Calculated properties

1. gallium zinc oxide (amorphous, 1 Ga per 2 Zn), O atom (bonded to 3 Zn; 3.69 Å from the defect) at interstitial H (charge -1; as a hydroxyl; nearest metals Zn at 2.5 Å, Ga at 2.5 Å, Zn at 2.6 Å, Zn at 2.7 Å and Zn at 3.0 Å): r²SCAN (remark: not checked against measurements; a learned potential made the glass; metals trap two of the electrons, and in HSE06 such forms are almost never as stable as charge +1; includes a lasting rearrangement of the glass; without the cell's charged background, about 0.2 eV higher per unit of positive charge; with the core hole its sign may differ) initial-state O 1s binding energy relative to the average for oxygen in the defect-free film -0.36 eV, initial-state contribution to the O 1s binding energy shift, referenced to the same atom with no defect present 0.12 eV
2. entrance-channel complex of the protolysis HfI4(g) + (CH3)3CNH2(g) → Hf((CH3)3CNH)I3(g) + HI(g), singlet: r²SCAN-D4//ωB97X-D3(BJ) (remark: not checked against measurements) enthalpy minus the summed enthalpies of the isolated reactants, all at 298 K -73.9 kJ/mol
3. gaseous MoCp, name: (cyclopentadienyl)molybdenum: ωB97M-V//ωB97X-D3(BJ) EA_ad 0.94 eV
4. indium zinc oxide (amorphous, 2 In per 1 Zn), In atom (with a share of the trapped electrons; neighbours O at 2.10, 2.10 and 2.14 Å; nearest metal In at 2.84 Å; 1.42 Å from the defect) at an O vacancy (charge 0; the missing O was bonded to 4 In; nearest metals In at 1.4 Å, In at 2.0 Å, In at 2.4 Å, In at 2.8 Å and Zn at 3.7 Å): r²SCAN (remark: such values missed their lab check, which had only other elements; a learned potential made the glass) ¹¹⁵In NMR quadrupolar coupling parameter C_Q 204 MHz, η_Q 0.40